{"compound": "hexagonal Ta2NbC3", "space_group": "P-62c, #190", "method": "PET-OMat-S (machine-learned potential)", "shear modulus (Hill average) [GPa]": 121.4, "Young's modulus (Hill average) [GPa]": 313.7, "elastic constant C11 [GPa]": 380.5, "elastic constant C12 [GPa]": 192.7, "elastic constant C13 [GPa]": 137.8, "elastic constant C33 [GPa]": 586.5}
{"compound": "monoclinic TaNbSi4", "space_group": "P2, #3", "method": "PET-MAD-S 1.6 (machine-learned potential)", "shear modulus (Hill average) [GPa]": 140.4, "Young's modulus (Hill average) [GPa]": 326.7}
{"compound": "trigonal Ta2Mo", "space_group": "P-3m1, #164", "method": "PET-OMAD-S (machine-learned potential)", "shear modulus (Hill average) [GPa]": 60.62, "Young's modulus (Hill average) [GPa]": 165.3, "elastic constant C11 [GPa]": 280.4, "elastic constant C12 [GPa]": 163.4, "elastic constant C13 [GPa]": 170.9, "elastic constant C33 [GPa]": 245.7}
{"compound": "Ti3Mo3C5", "space_group": "Cm", "method": "PET-OMAD-S (machine-learned potential)", "shear modulus (Hill average) [GPa]": 132.4, "Young's modulus (Hill average) [GPa]": 331.4, "Poisson's ratio (Hill average)": 0.251, "longitudinal speed of sound in a polycrystal [km/s]": 7.625, "transverse speed of sound in a polycrystal [km/s]": 4.395, "elastic Debye temperature [K]": 656.8}
{"compound": "trigonal InBNP", "space_group": "P3m1, #156", "method": "PBE+D4", "shear modulus (Hill average) [GPa]": 75.60, "Young's modulus (Hill average) [GPa]": 190.4, "elastic constant C11 [GPa]": 244.9, "elastic constant C12 [GPa]": 67.00, "elastic constant C13 [GPa]": 51.69, "elastic constant C33 [GPa]": 369.6}
{"compound": "rhombohedral Cd2Zn3S3Se2", "space_group": "R3m, #160", "method": "MACE-MPA-0+D3(BJ) (machine-learned potential)", "shear modulus (Hill average) [GPa]": 15.68, "Young's modulus (Hill average) [GPa]": 43.31, "elastic constant C11 [GPa]": 86.59, "elastic constant C12 [GPa]": 47.31, "elastic constant C13 [GPa]": 41.47, "elastic constant C33 [GPa]": 115.8}
{"compound": "orthorhombic Ni2GeSi", "space_group": "Pmn21, #31", "method": "SevenNet-l3i5 (machine-learned potential)", "shear modulus (Hill average) [GPa]": 45.73, "Young's modulus (Hill average) [GPa]": 125.1}
{"compound": "trigonal Cu2GaScO4", "space_group": "P-3m1, #164", "system": "at the lattice parameters of Cu2GaAlO4", "method": "PBEsol", "shear modulus (Hill average) [GPa]": 39.62, "Young's modulus (Hill average) [GPa]": 112.7, "elastic constant C11 [GPa]": 317.4, "elastic constant C12 [GPa]": 145.2, "elastic constant C13 [GPa]": 183.8}
{"compound": "trigonal In4Te2SeS", "space_group": "P3m1, #156", "system": "P3m1 configuration, 12% heteroatomic pairs", "method": "PET-OMAD-S+D3(BJ) (machine-learned potential)", "shear modulus (Hill average) [GPa]": 14.05, "Young's modulus (Hill average) [GPa]": 36.93, "elastic constant C11 [GPa]": 58.62, "elastic constant C12 [GPa]": 24.23, "elastic constant C13 [GPa]": 20.62, "elastic constant C33 [GPa]": 51.25}
{"compound": "monoclinic ScGaAl4N6", "space_group": "Cm, #8", "method": "PET-MAD-S 1.6 (machine-learned potential)", "shear modulus (Hill average) [GPa]": 100.1, "Young's modulus (Hill average) [GPa]": 254.8, "Poisson's ratio (Hill average)": 0.272, "longitudinal speed of sound in a polycrystal [km/s]": 9.192, "transverse speed of sound in a polycrystal [km/s]": 5.141, "elastic Debye temperature [K]": 761.4}
{"compound": "monoclinic Sc2AlN3", "space_group": "C2/m, #12", "method": "SevenNet-0 (machine-learned potential)", "shear modulus (Hill average) [GPa]": 121.0, "Young's modulus (Hill average) [GPa]": 310.6}
{"compound": "tetragonal RbLiH2", "space_group": "P4/mmm, #123", "method": "PET-OMAD-S (machine-learned potential)", "shear modulus (Hill average) [GPa]": 12.13, "Young's modulus (Hill average) [GPa]": 29.32, "elastic constant C11 [GPa]": 31.06, "elastic constant C12 [GPa]": 12.56, "elastic constant C13 [GPa]": 5.68, "elastic constant C33 [GPa]": 41.15}